With r²SCAN, we obtain for a platinum-on-nickel substitution in D019 Ni3In (sublattice concentration 1/18) a substitution energy of -0.56 eV.